## F/Si(111) at a coverage of one F on every top-layer Si atom, etch step (*Si)2SiF2 + HCl(g) → (*Si)SiClF2 + *SiH (HCl breaking the Si-Si back bond; once the site has reacted with 1 F2), cell area 1.15 nm²
r2SCAN+rVV10 results
remark: an adsorbed atom starts beneath the surface
Si-Cl distance at the transition state (a bond that the reaction forms): 3.03 Å
Si-H distance at the transition state (a bond that the reaction forms): 1.79 Å
scissile Cl–H bond length in the transition structure: 1.74 Å
TS bond distance of the Si–Si bond cleaved in the reaction: 2.63 Å
lower bound for the imaginary wavenumber at the transition state: 657 cm-1